When CdZn2Te3 (cadmium zinc telluride) [Cm] (ordered Cm structure with 39% unlike-atom pairs) is calculated with Stillinger-Weber (force field), the total energy minus that of the Cm configuration in which 44% of pairs are unlike is 0.039 meV/atom.
We ran PBEsol+D3 on GaAl2N3 [Cm] (Cm order with 50% unlike pairs) (remark: doubtful: it includes the strain energy of another functional's geometry) and found that its total energy minus that of the Cm configuration in which 44% of pairs are unlike is -2.063 meV/atom.